First-principles data

amorphous SiO2 of ordinary density, built by bond switching, one Kr atom, at one cell's bottleneck, in a ring of 7 Si and 7 O atoms, centred 2.3 Å from the nearest atom of the undisturbed glass, closest contact Kr to O 2.68 Å, at the transition state / r2SCAN+rVV10 (remark: the glass is a bond-switching model) / guest harm. vib. freq. (highest, glass fixed) 180 cm^-1 / 2nd highest harmonic frequency from the guest-only partial Hessian 150 cm^-1
Si$_{28}$B$_{6}$P$_{4}$O$_{75}$ model of BPSG with three B and two P for every 14 Si, one Cl2 molecule, at one cell's lowest site, centred 2.73 Å from the nearest atom of the undisturbed glass, closest contact Cl to O 2.93 Å, at rest / r2SCAN+rVV10 (remark: the glass is a bond-switching model) / guest harm. vib. freq. (highest, glass fixed) 550 cm^-1 / 2nd highest harmonic frequency from the guest-only partial Hessian 150 cm^-1 / 3rd highest guest harmonic frequency in the frozen-host approximation 130 cm^-1 / ω$_{harm}$ of the guest (4th highest mode, fixed host) 90 cm^-1 / ω$_{harm}$ of the guest (5th highest mode, fixed host) 60 cm^-1 / ω$_{harm}$ of the guest (6th highest mode, fixed host) 40 cm^-1